DFT results

When Cu3(BO3)2 (tricopper diborate) (No. 2) is calculated with r2SCAN+U+rVV10, the shear modulus G is 39 GPa and the Young modulus is 104 GPa.